Computed values

Task: estimate the r²SCAN result for K2S2O7 (potassium pyrosulphate) in Imm2, #44.
Answer: magnetization M 0.00 μ_B/atom

Q: What does r²SCAN give for Mn10Ir16P3 in P4/mmm, #123?
A: The ρ is 15.41 g/cm^3, the E_hull (compound itself excluded from the hull) is 23 meV per atom, the E_coh per atom is 5.84 eV/atom and the density of states at the Fermi level is 0.47 per eV per atom.

Q: What does r2SCAN+U+rVV10 give for KVWCl6 in R3, #146?
A: The magnetization M is 0.00 μ_B/atom.

Task: estimate the HSE06 result for BaCl2·2H2O in P4/nmm, #129.
Answer: calculated bandgap energy 6.19 eV